| Compound | Symmetry | Functional | Result |
|---|---|---|---|
| NaBi6O4(AsO4)4 | P-1 | r2SCAN | states at Fermi level with spin-orbit coupling 0.32 per eV per atom |
| Y6C2Bi3 | I4/mmm | r²SCAN+rVV10 | states at Fermi level with spin-orbit coupling 0.31 per eV per atom |
| TaRhPtZn | I-4m2 | r2SCAN | states at Fermi level with spin-orbit coupling 0.19 per eV per atom; cohesive energy with spin-orbit coupling 5.52 eV/atom |
| Sr2CaZn3Sn4 | P-4m2 | r2SCAN | states at Fermi level with spin-orbit coupling 0.21 per eV per atom |
| ZrRhPtZn | I-4m2 | r2SCAN | states at Fermi level with spin-orbit coupling 0.30 per eV per atom; cohesive energy with spin-orbit coupling 5.26 eV/atom |
| WAl | Fd-3m | r2SCAN | states at Fermi level with spin-orbit coupling 0.16 per eV per atom; cohesive energy with spin-orbit coupling 5.65 eV/atom |
| CeRh2Sn2 | P4/nmm | r2SCAN | states at Fermi level with spin-orbit coupling 0.65 per eV per atom |
| LaMgPt2Zn2 | P-3m1 | r2SCAN | states at Fermi level with spin-orbit coupling 0.31 per eV per atom; cohesive energy with spin-orbit coupling 3.97 eV/atom |